DFT (PBEsol) predicts that RuRhTe4 (space group P2_1/c) has an elastic Debye temperature θD of 329.2 K.
SevenNet-0 (machine-learned potential) predicts that Cd4AlGa3Bi4Te4 (space group R3m) has an elastic Debye temperature θD of 132.2 K.
DFT (PBEsol) predicts that BaAgF5 (space group P-1) has an elastic Debye temperature θD of 218.7 K.
DFT (PBEsol) predicts that HfCoAl2 (space group Cmcm) has an elastic Debye temperature θD of 417.9 K.
PET-OMAD-S (machine-learned potential) gives Ta5Mo (space group Cmmm) an elastic Debye temperature θD of 183.7 K.
DFT (PBEsol) gives ordered ScTe0.5Se0.5 (space group P-6m2) an elastic Debye temperature θD of 335.1 K.
DFT (PBEsol) gives YHfN2 (space group R-3m) an elastic Debye temperature θD of 581.5 K.
r2SCAN meta-GGA predicts that La4PdPS2 (space group P2/m) has an elastic Debye temperature θD of 261.1 K.